Task: estimate the r2SCAN+rVV10 result for a polar o-phase (Pca21) ZrO₂ (111) film with 4 layers of metal ions and vacuum on both sides (polar axis ∥ c, H₂O adsorbed on both sides (4 per side per 46 Å² cell), the positive side losing 1 H⁺ per cell to the negative side) (remark: not checked against measurements).
Answer: effective coordination number (ECoN) of cation layer 1 from the positive polar face 6.9, effective coordination number (ECoN) of cation layer 2 from the positive polar face 6.8, effective coordination number (ECoN) of cation layer 3 from the positive polar face 6.7 and effective coordination number (ECoN) of cation layer 4 from the positive polar face 6.7

Q: What does rev-vdW-DF2//r2SCAN+rVV10 give for initially bare bixbyite In2O3(111), after adsorbing 6.8 HCl per nm² (1.78 nm² cell) (remark: a rebuilt layer, which a real surface needn't reach)?
A: The ΔE_vac vs. the unmodified surface (referenced to the potential deep in the slab) is 1.28 eV.

Q: What does r2SCAN ΔSCF on r2SCAN+rVV10 geometries give for a surface Si atom (bonded to 3 Si, and to Si of the adsorbate; level with the adsorbate-free surface's top heavy atom) beside the adsorbed product of the step Si-H* + Si(nPr)Cl3 → Si-Si(nPr)Cl2* + HCl on 2×1-reconstructed Si(100) slab with both atoms of every dimer singly H-terminated (adsorption density 0.85 nm⁻²) (remark: its lab check passed, but had no case like this; the product may have lower forms)?
A: The Si 2p3/2 BE (vs. E_vac of the adsorbate-free surface, one-point calibration to experiment) is 103.99 eV, the Si 2p3/2 binding energy shift relative to the substrate peak is 0.14 eV, the initial-state term of ΔE_B(Si 2p3/2) relative to the substrate line is 0.03 eV and the core-hole screening contribution to the Si 2p3/2 BE shift relative to the substrate signal is 0.11 eV.

Task: estimate the DFT (r2SCAN) result for an O atom (bonded to 1 In, 1 Ga and 1 Zn; to 1 In, 1 Ga and 2 Zn without the defect; 1.81 Å from the defect) at an O vacancy holding two H (charge +2; as one H on metal and a hydroxyl; the missing O was bonded to 1 In, 1 Ga and 2 Zn; nearest metals In at 2.0 Å, Zn at 2.2 Å, Zn at 2.4 Å, Ga at 2.6 Å and Zn at 3.5 Å) in a-InGaZnO (In:Ga:Zn = 1:1:2) (remark: not checked against measurements; a learned potential made the glass; includes a lasting rearrangement of the glass; without the cell's charged background, about 0.2 eV higher per unit of positive charge; with the core hole its sign may differ).
Answer: initial-state O 1s core-level binding energy shift relative to the O average in the defect-free film 0.16 eV and defect-induced initial-state shift in the O 1s binding energy of the same atom 0.03 eV

Q: What does transition-state theory on rev-vdW-DF2//r2SCAN+rVV10 give for HfI4 adsorbed on a full inhibitor layer of pyridine (bound by pyridine → pyridine*; 2.5 per nm²) on bare ruthenium(0001) (1.57 nm² periodic slab, gas held at 10 Pa) (remark: not checked against measurements; with estimated vibrations)?
A: The log10 of the fractional coverage of physisorbed or chemisorbed intact molecules in equilibrium with the gas at 250 °C, not counting reactions is -9.3.

Task: estimate the DFT (r2SCAN) result for Te-doped polar orthorhombic Hf₀.₅Zr₀.₅O₂ (Pca2₁) with Te on 6.25% of cation sites (σ = 0, single SQS configuration, Hf₁₅Zr₁₅Te₂O₆₄) (remark: not checked against measurements).
Answer: a 5.292 Å, b-axis lattice parameter 5.067 Å and cell length c 5.089 Å

Q: What does rev-vdW-DF2//r2SCAN+rVV10 give for the etch step HCl(g) → Cl (on 1 Ti) + H (on 1 Si and 1 Ti) (HCl breaking its H-Cl bond) on bare C54-TiSi2(001) (periodic surface cell, 1.57 nm² in area) (remark: not checked against measurements; the surface is metastable, as it has a lower form)?
A: The pre-reaction adsorption energy, negative for a bound state is -0.51 eV and the reaction energy referenced to the separated reactants is -1.92 eV.

Task: estimate the ωB97X-D3(BJ) result for gaseous AlH3(NEtMe2) (name: (ethyldimethylamine)trihydridoaluminium (DMEAA)).
Answer: Hirshfeld atomic charge of Al 0.25 e, net Hirshfeld charge on each monatomic H ligand of the central Al -0.20 e and Hirshfeld charge on the ethyldimethylamine ligand 0.34 e